First-principles data

| Compound | Case | Method | Remark | Activation barrier with respect to the separately adsorbed reactants [eV] |
|---|---|---|---|---|
| the reaction Ru(tmm)(CO)3* + O* → Ru(tmm)(CO)2* + CO2* on Ru(10-15) | tmm: trimethylenemethane | r²SCAN+rVV10//rev-vdW-DF2 | the same calculation in rev-vdW-DF2 missed its lab check; the path may rise further; only an estimate, as no saddle converged | 1.20 |
| IrCl(CO)₃* + B* → Ir(CO)₃* + BCl* on Ir(111) | - | rev-vdW-DF2 | this method missed its lab check | 0.56 |
| cyclo[CCHCH(O)CHCHCH]* + O* → cyclo[CCCH(O)CHCHCH]* + OH* on Rh(211) | - | rev-vdW-DF2 | this method missed its lab check | 1.22 |
| WCl₂(a) + H(a) → WCl(a) + HCl(a) on tetragonal WSi₂(112) (Si-terminated) | - | r²SCAN+rVV10//rev-vdW-DF2 | the same calculation in rev-vdW-DF2 missed its lab check | 1.88 |
| reaction RuF₅* + AlH₂* → RuF₄* + AlH₂F* on the Al-terminated RuAl(100) surface | - | RPBE//rev-vdW-DF2 | - | 0.91 |
| the reaction MoH2(EtCp)2* + H* → MoH2(EtCp)* + EtCpH* on Mo(110) | EtCpH: 1-ethylcyclopentadiene | RPBE//rev-vdW-DF2 | a much lower path may exist; only an estimate, as no saddle converged | 2.47 |
| MoO(OH)(a) + H(a) → MoO(a) + H₂O(a) on tetragonal MoSi₂(112) (Si-terminated) | - | rev-vdW-DF2 | this method missed its lab check; the saddle is only one stage's, and another may be higher; DFT didn't follow the whole path | 1.52 |
| the reaction TaNBr2* + H* → TaNBr* + HBr* on N-terminated ε-TaN(10-11) | - | RPBE//rev-vdW-DF2 | only an estimate, as no saddle converged; the top lies below the separated reactants or products | 2.23 |
| the reaction Ti(N(CH3)2)* + H* → Ti* + HN(CH3)2* on N/Ti-terminated TiN(100) | - | rev-vdW-DF2 | this method missed its lab check; the saddle is only one stage's, and another may be higher; DFT didn't follow the whole path | 1.28 |
| reaction Ni(Cp)* + H* → Ni* + CpH* on Al/Ni-terminated NiAl(110) | - | r²SCAN+rVV10//rev-vdW-DF2 | the same calculation in rev-vdW-DF2 missed its lab check; the saddle is only one stage's, and another may be higher; DFT didn't follow the whole path | 2.86 |
| HfI₂(a) + H(a) → HfI(a) + HI(a) step on the Si termination of HfSi(210) (axis lengths b < c < a) | - | rev-vdW-DF2 | this method missed its lab check; the saddle is only one stage's, and another may be higher; DFT didn't follow the whole path | 2.72 |
| surface reaction MoO₂Cl₂_ads + H_ads → MoO₂Cl_ads + HCl_ads on Si-terminated Mo₅Si₃(110) | - | RPBE//rev-vdW-DF2 | - | 1.22 |